DFT results

Q: What does rev-vdW-DF2 give for Cu(dmap)2 adsorbed on Al-terminated θ-CuAl2(001) precovered with 1.6 dmap per nm² (1.83 nm² cell, dmap: 1-dimethylamino-2-propoxide) (remark: the layer rearranges into a higher form than its reference, and a lower one may exist)?
A: The shortest bond from adsorbate Cu to surface Al is 2.34 Å, the shortest bond from adsorbate O to surface Al is 1.83 Å, the shortest bond from adsorbate N to surface Al is 2.25 Å, the longest C-C bond length within the adsorbate is 1.54 Å, the longest Cu-O bond length within the adsorbate is 2.22 Å and the longest C-O bond length within the adsorbate is 1.42 Å.